When a (100)-oriented surface of ZrTiO₄ (space group I4̄m2, tetragonal) (7.8 Å film) is calculated with r2SCAN+D3(BJ), the γ_surf is 0.94 J/m2.
We ran PBE on the (001) surface of PdSeS (space group P21/c) (5.6 Å film) (remark: doubtful: it includes the strain energy of another functional's geometry) and found that its γ_surf is 0.57 J/m2.
When a (112̄0)-oriented surface of CdNiO₂ (space group P3m1, trigonal) (9.8 Å film) is calculated with PET-OMat-S (machine-learned potential), the γ_surf is 0.60 J/m2.
When a (001)-oriented surface of cubic PdSe₂ (12.5 Å film) is calculated with optB86b-vdW (remark: doubtful: it includes the strain energy of another functional's geometry), the γ_surf is 0.52 J/m2.
When the (100) surface of TaMo (space group Cmmm) (9.6 Å film) is calculated with PBE (remark: doubtful: it includes the strain energy of another functional's geometry), the γ_surf is 3.24 J/m2.
We ran PBE on a (001)-oriented surface of PdAu₂ (space group I4/mmm, tetragonal) (11.8 Å film) and found that its γ_surf is 0.92 J/m2.
When the (001) surface of rock-salt AgCl (space group Fm-3m) (22.2 Å film) is calculated with r²SCAN, the γ_surf is 0.23 J/m2.
When a (112̄0)-oriented surface of Si₂CGe (space group R3m, rhombohedral) (10.0 Å film) is calculated with CHGNet 0.3.0 (machine-learned potential), the γ_surf is 0.57 J/m2.
We ran PBEsol on a (112̄0)-oriented surface of delafossite CuInO₂ (space group R3̄m, rhombohedral) (9.9 Å film) and found that its γ_surf is 0.96 J/m2.
When a (112̄0)-oriented surface of Hf₂Ti₂CN₃ (space group R3̄m, rhombohedral) (7.8 Å film) is calculated with r²SCAN (remark: doubtful: it includes the strain energy of another functional's geometry), the γ_surf is 3.07 J/m2.
When the (001) surface of Sc2SnO5 (space group Cmcm) (15.7 Å film) is calculated with rigid-ion Morse (force field), the γ_surf is 1.38 J/m2.
We ran LDA on a (111)-oriented surface of L12 AlCu₃ (8.5 Å film) (remark: doubtful: it includes the strain energy of another functional's geometry) and found that its γ_surf is 1.68 J/m2.
When a (010)-oriented surface of ZrHfSi₂ (space group P2₁/m, monoclinic) (7.5 Å film) is calculated with r²SCAN (remark: doubtful: it includes the strain energy of another functional's geometry), the γ_surf is 1.92 J/m2.
We ran r2SCAN+D3(BJ) on the (010) surface of Ga (space group Cmce) (11.6 Å film) (remark: doubtful: it includes the strain energy of another functional's geometry) and found that its γ_surf is 1.26 J/m2. Experimentally, Ga (Cmce) has a mean surface energy of 0.77 J/m² (293 K).
When a (110)-oriented surface of Co₂Pd (space group I4/mmm, tetragonal) (9.2 Å film) is calculated with PET-OMat-S (machine-learned potential), the γ_surf is 1.94 J/m2.
We ran PET-OMat-S (machine-learned potential) on a (112̄0)-oriented surface of In₂GaAlN₄ (space group P3m1, trigonal) (8.4 Å film) and found that its γ_surf is 1.27 J/m2.